Computed values

## RuCp2 adsorbed on bare amorphous InGaZnO4, coverage 0.86 per nm², intact
HSE06-D3//r2SCAN+rVV10 results
remark: not checked against measurements; one small patch, and a learned potential made the glass; a bond of the surface opens
E_ads (negative for stable adsorption): -1.77 eV

## SiCl2(CH3)2(a) → SiCl(CH3)2(a) + Cl(a) on the Ru(0001) facet
RPBE//rev-vdW-DF2 results
saddle-point energy with respect to the gaseous reactant: 1.20 eV

## beta-Si3N4 in P63/m, P on Si's site, charge +1, Cs symmetry, atom: the defect's P, with 4 N as neighbours
r²SCAN results
on-site IFC along the stiffest principal axis (rest of the lattice fixed): 46.8 eV/Å²
intermediate principal value of the onsite force-constant tensor Φii (all other atoms clamped): 45.4 eV/Å²
lowest eigenvalue of the single-atom Hessian (all other atoms frozen): 41.6 eV/Å²

## gaseous Mg(iPr)Cl⁻, doublet, anion of: chloro(isopropyl)magnesium
ωB97X-D3(BJ) results
charge on the Mg atom from Hirshfeld population analysis (HPA): 0.02 e
net Hirshfeld charge on the isopropyl fragment: -0.52 e
charge on the Cl atom from Hirshfeld population analysis (HPA): -0.50 e
Hirshfeld spin on Mg: 0.82
Hirshfeld spin population on the isopropyl ligand: 0.14
Hirshfeld spin on Cl: 0.04

## amorphous Ga2O3, O atom (neighbours Ga at 1.88 Å (which has 5 O), Ga at 1.94 Å (5 O), Ga at 2.00 Å (4 O), Ga at 2.22 Å (5 O); 2.22 Å from the defect) at an O vacancy (charge +1; the missing O was bonded to 3 Ga; nearest metals Ga at 1.7 Å, Ga at 1.9 Å, Ga at 2.4 Å, Ga at 3.3 Å and Ga at 3.6 Å)
r²SCAN results
remark: not checked against measurements; a learned potential made the glass; this form is never the stable one in HSE06
contact hyperfine parameter for O-17: -85.0 MHz
¹⁷O hyperfine coupling Axx (smallest-magnitude principal value): -75.0 MHz
oxygen-17 principal hyperfine parameter A of intermediate magnitude: -75.0 MHz
¹⁷O hyperfine principal value (largest in magnitude): -105 MHz

## LaRh2Si2 in I4/mmm, r2SCAN structure
r2SCAN + spin-orbit coupling + Boltzmann transport with a constant mean free path results
remark: not checked against measurements
orbital contribution to the transverse MR ratio (3-axis avg., B·λ = 100 T·nm): 0.78 %
orbital contribution to the transverse MR ratio (3-axis avg., B·λ = 1000 T·nm): 26 %
longitudinal orbital magnetoresistance Δρ/ρ at Bℓ = 100 T nm, averaged over three axes: 0.29 %
longitudinal orbital magnetoresistance Δρ/ρ at Bℓ = 1000 T nm, averaged over three axes: 11 %

## amorphous HfO2 surface with an OH density of 6.7 nm⁻², (diethylamino)trimethylsilane adsorbed, 1.19 nm² cell
optB88-vdW//r2SCAN+rVV10 results
remark: not checked against measurements; one patch of a glass that a learned potential made
molecular adsorption energy (negative if bound): -1.20 eV

## bare (0001)-oriented cobalt surface, ordered monolayer of the amine C8H19N (R-NH2 → RNH2*, R = octyl), 3.81 molecules per nm², 1 per cell
optB88-vdW on rev-vdW-DF2 geometries results
remark: this kind of calculation missed its lab check; such changes were mostly too negative; noisy by about 0.05 eV
Φ_coated − Φ_uncoated: -2.57 eV

## O vacancy with added F near the amorphous HfO2/amorphous InGa3Zn2O8 interface, 6.3 Å into the amorphous InGa3Zn2O8 from interface 1
r²SCAN results
remark: one site in one model; includes a wider rearrangement of the stack; not checked against measurements
E_bind (> 0 if bound) relative to interstitial F 5.4 Å into amorphous InGa3Zn2O8, EF at CBM (a-InGa3Zn2O8): 2.02 eV

## amorphous Al2O3 surface with an OH density of 7.2 nm⁻², reaction Zr(NMe2)4 → Zr(NMe2)3* + NMe2* (Zr(NMe2)4 = tetrakis(dimethylamido)zirconium), 1.11 nm² cell, gas at 10 Pa
transition-state theory on ωB97M-V//r2SCAN+rVV10 results
remark: r2SCAN+rVV10 missed its lab check on sticking probabilities; crowded by its periodic images; includes a surface proton's move; one patch of a glass that a learned potential made; other bonds change too; the product can fall back, so it assumes a further step that takes 1 s; the saddle may be that of another motion; the slab has a lower form; with estimated vibrations
log₁₀ of the net reaction rate per surface site (s⁻¹) at 150 °C, side reactions ignored: -10.7
log₁₀ of the net reaction rate per surface site (s⁻¹) at 250 °C, side reactions ignored: -8.9
log₁₀ of the net reaction rate per surface site (s⁻¹) at 350 °C, side reactions ignored: -9.4
log₁₀ of the net reaction rate per surface site (s⁻¹) at 450 °C, side reactions ignored: -11.0

## the gas-phase ion-pair formation e⁻ + GeOCl2 → GeOCl⁺ + Cl⁻ + e⁻
B2GP-PLYP-D3(BJ)//ωB97X-D3(BJ) results
remark: not checked against measurements
thermochemical reaction threshold ΔE(0 K): 9.16 eV

## Cl-covered InP(110) at a coverage of 12.2 Cl atoms/nm², starting from the clean surface, removal of one surface atom as InCl(g), 1.47 nm² cell
r2SCAN+rVV10 results
remark: not checked against measurements; a rebuilt layer, which a real surface needn't reach; an upper bound
ΔE_removal at the most favorable site found, with any ligands drawn from the surface: 2.54 eV

## OH-terminated amorphous SiO2 (4.1 OH nm⁻²), N atom (in a molecule with no bond to the surface; bonded to 3 C; accepting an H bond from O) of intact adsorbed NMe3, coverage 0.69 per nm²
PBEsol ΔSCF on r2SCAN+rVV10 geometries results
remark: its lab check passed, but had no case like this; one small patch, and a learned potential made the glass; the surface is metastable, as it has a lower form; at best metastable, as a reacted form is lower
N 1s core-electron binding energy (CEBE) from the adsorbate-free substrate's vacuum level on a scale anchored to one measured line: 406.04 eV

## CuCl2 (bulk) in C2/m, etch reaction CuCl2(s) + CH3CN(g) → CuCl2(CH3CN)(g)
rev-vdW-DF2//r2SCAN+rVV10 results
remark: only r2SCAN+rVV10 has a lab check's verdict
overall reaction energy per atom removed: 0.84 eV

## gaseous HfCl(NMe2)2, name: chlorobis(dimethylamido)hafnium
ωB97X-D3(BJ) results
charge on the Hf atom from Hirshfeld population analysis (HPA): 0.52 e
charge on the Cl atom from Hirshfeld population analysis (HPA): -0.27 e
sum of Hirshfeld atomic charges within each NMe2 ligand: -0.13 e
Hirshfeld spin on Hf: 0.94
Hirshfeld spin on Cl: 0.02
Hirshfeld (stockholder) spin population of each dimethylamido moiety: 0.02

## reactant complex of the gas-phase ligand exchange MoO2(acac)2 + AlH3 → MoH(O)2(acac) + AlH2(acac), singlet; acac: acetylacetonate
ωB97X-V results
Mo-O bond length (bond that breaks during the reaction): 1.95 Å
MBO(Mo–O) for the bond broken during the reaction: 1.12
Al-H bond length (bond that breaks during the reaction): 1.61 Å
MBO(Al–H) for the bond broken during the reaction: 0.92
Mo–H separation for the bond created by the reaction: 3.81 Å
Mayer bond order for the molybdenum–hydrogen bond established in the course of the reaction: 0.02